| formula | symmetry | theory | DOS effective mass m_d* of the conduction band [m0] | electron effective density of states (Nc) at room temperature [cm^-3] | separation between the lowest conduction band and the next one of the same spin [eV] | spin splitting between the conduction band edges [eV] | hole effective mass m_h* [m0] | hole density-of-states effective mass [m0] |
|---|---|---|---|---|---|---|---|---|
| AgMnF4·4H2O | P21/m | r2SCAN+U+rVV10 | 2.8 | 1.2e+20 | 0.22 | 2.28 | 4.5 | 9.7 |
| LiRuF4 | P21/c | r2SCAN | 15 | 1.5e+21 | 0.00 | 0.58 | 16 | 20 |